Calculated properties

Crystal  Space group  Case  Method  Remark  Result
BaAl2B2O7  Cmcm  -  r²SCAN  -  direction-averaged hole mass mh (harmonic mean) 2.303 mₑ
LiAlSiGeO6  P2  (010)-plane biaxial strain: +0.5%  GGA-PBEsol  -  direction-averaged hole mass mh (harmonic mean) 2.478 mₑ; strain energy 0.229 meV atom⁻¹; average in-plane stress (tensile positive) 0.541 GPa
niobium(V) fluoride  P4/n  pressurized to 4.5 GPa  EV93  doubtful  direction-averaged hole mass mh (harmonic mean) 6.595 mₑ
Mg2Si2SbPAs2  P1  -  r²SCAN  -  direction-averaged hole mass mh (harmonic mean) 0.270 mₑ